| formula | space group | case | theory | remark | result |
|---|---|---|---|---|---|
| Ti6InGaO2 | Amm2 | - | r2SCAN | - | electronic DOS in a window of about ±0.4 eV centered on the Fermi energy 0.628 states/eV per atom; mixing energy relative to Ti₃GaO and Ti₃InO in the Cmcm structure 12.47 meV/atom |
| Pd4Cu3Sn2 | C2/m | neutral Pd vacancy (next to 4 Cu, 4 Pd and 4 Sn), 36-atom cell | HISS | - | electronic DOS in a window of about ±0.4 eV centered on the Fermi energy 0.261 states/eV per atom |
| Al₂Mo₃W₂ | R3̄m | - | PBEsol | - | electronic DOS in a window of about ±0.4 eV centered on the Fermi energy 0.817 states/eV per atom; mixing energy relative to Al₂W₅ and Al₂Mo₅ in the R3̄m structure -38.79 meV/atom |
| MnNiSe3S | Cm | - | rev-vdW-DF2 | - | electronic DOS in a window of about ±0.4 eV centered on the Fermi energy 0.528 states/eV per atom; spin polarization near E_F -15.83 %; maximum local spin moment 2.627 Bohr magnetons; mixing energy relative to MnNiS₄ and MnNiSe₄ in the C2/m structure -7.743 meV/atom |
| Co₃AuSb₁₂ | R3̄ | - | r²SCAN+rVV10 | - | electronic DOS in a window of about ±0.4 eV centered on the Fermi energy 0.422 states/eV per atom |
| Ta₂WMoSe₈ | P1 | point defect As(Se) (site 7 of 8), on 1 of 16 sublattice sites | HSE06 | doubtful: the cells may differ in a second way, such as a distortion that only some of them made, so their differences needn't come from the stated change | electronic DOS in a window of about ±0.4 eV centered on the Fermi energy 0.287 states/eV per atom |
| monoclinic Nb₆C₅ | - | point defect Hf(Nb) (site 1 of 2), on 1 of 18 sublattice sites | r²SCAN+SOC | - | electronic DOS in a window of about ±0.4 eV centered on the Fermi energy 0.322 states/eV per atom |
| Ni2Cu2AlIn2 | Amm2 | - | PBEsol | - | electronic DOS in a window of about ±0.4 eV centered on the Fermi energy 0.388 states/eV per atom |